Bi(N3)3 (space group P-1); r2SCAN shifted to the HSE06 gap with spin–orbit coupling; index of refraction at 589 nm along a principal axis tilted 29° from a: 2.25; refractive index at 589 nm at 49° to the c axis: 2.62; refractive index at 589 nm in a direction 26° from the b axis: 2.72
Mg6RhSn2 (space group P-62m, #189); DFT-r2SCAN; shear modulus μ: 24.4 GPa; E-modulus: 63.7 GPa; ν: 0.31; D_calc: 4.29 g cm⁻³; bulk modulus: 54.1 GPa; universal anisotropy index A^U: 0.55
CoPtCl6 (space group C2/c, #15); r2SCAN+U+rVV10 shifted to the HSE06 gap; optical absorption edge at 1 μm⁻¹ (direct transitions only): 3.23 eV; theoretical energy difference ΔE (absorption onset minus band gap): 0.09 eV; optical absorption edge at 10 μm⁻¹ (direct transitions only): 3.44 eV; direct absorption coefficient at 589 nm: 0.00 per μm; ideal solar conversion efficiency of a 0.5 micron thick PV cell without phonon-assisted absorption: 2.6 %
Ce2NpTaN6 (space group P2_1/c, #14); DFT-r2SCAN; magnitude of the Ce spin magnetic moment with spin-orbit coupling: 0.43 μB; magnitude of the Np spin magnetic moment with spin-orbit coupling: 1.03 μB; total spin moment M_spin with spin–orbit coupling (SOC): 1.91 μB per formula unit
TaNbSn4 (space group I4/mcm); DFT-r2SCAN; main component Vzz of the EFG tensor at Ta: -30.6 ×10²¹ V/m²; electric field gradient asymmetry η at the tantalum nucleus: 0.00; abs(CQ) for Ta: 2345 MHz; maximum tantalum nuclear quadrupole resonance (NQR) frequency: 503 MHz; main component Vzz of the EFG tensor at Nb: -8.43 ×10²¹ V/m²; electric field gradient asymmetry η at the niobium nucleus: 0.00
Sr2Ag3Zn5 (space group Ibam, #72); DFT-r2SCAN; unscreened intraband plasma energy: 4.44 eV; smallest eigenvalue of the unscreened plasma frequency tensor: 3.97 eV; lowest plasmon frequency: 8.84 eV; LSPR quality factor −ε′/ε″ (λ = 633 nm): 1.5; αs (opaque sample): 22 %; visible light transmittance of a 10 nm film: 34 %
HfZr2N4 (space group Cmcm, #63); DFT-r2SCAN; stiffness coefficient c44: 151 GPa; stiffness coefficient c55: 56.1 GPa; stiffness coefficient c66: 109 GPa
Li2HP3O9 (space group P1, #1); DFT-r2SCAN; number of 1s electrons per hydrogen atom in filled states: 0.4; mean energy of the filled hydrogen 1s states measured from the valence band edge: -7.48 eV; number of 3p electrons per phosphorus atom in filled states: 1.2; mean energy of the filled phosphorus 3p states measured from the valence band edge: -5.66 eV; number of 2p electrons per oxygen atom in filled states: 5.0; mean energy of the filled oxygen 2p states measured from the valence band edge: -2.85 eV
Y4HfPd15 (space group P4/mmm); DFT-r2SCAN; main component Vzz of the EFG tensor at Hf: -2.05 ×10²¹ V/m²; electric field gradient asymmetry η at the hafnium nucleus: 0.00; abs(CQ) for Hf: 167 MHz; maximum hafnium nuclear quadrupole resonance (NQR) frequency: 35.8 MHz
Ti3Ru4Sn (space group Pmmm, #47); DFT-r2SCAN; electronic DOS at the Fermi energy: 0.13 per eV per atom
BaLa5Se6 (space group C2/m, #12); r2SCAN+rVV10; ρ × λ (worst axis): 18.8 ×10⁻¹⁶ Ω m²
ZnCrO4 (space group P21/c); DFT-HSE06; theoretical band-gap energy: 3.59 eV